Simulation summary

O vacancy with added H near the SiO2/GaN(1-100) interface, d_int = 0.7 Å (in a-SiO2, from interface #1) / HSE06 hybrid DFT (remark: one site in one model; not checked against measurements) / E_b (>0 bound) vs. interstitial H at 4.6 Å in a-SiO2, E_F at mid-gap of GaN 0.24 eV / E_b,H (positive if bound) w.r.t. interstitial H 4.6 Å into amorphous SiO2 at E_F = E_C(GaN) 0.24 eV